Calculated properties

crystal; symmetry; method; C44 [GPa]; ν_VRH; polycrystalline P-wave velocity [km/s]; aggregate shear-wave velocity V_S [km/s]; Debye temperature Θ_D from the average sound velocity [K]
tetragonal Nb8Pd; I4/mmm; MACE-MPA-0 (machine-learned potential); 22.73; 0.411; 5.031; 1.951; 252.0
hexagonal Mo5As2P3; P-6m2; PET-OMat-S (machine-learned potential); 161.2; 0.239; 6.784; 3.974; 529.7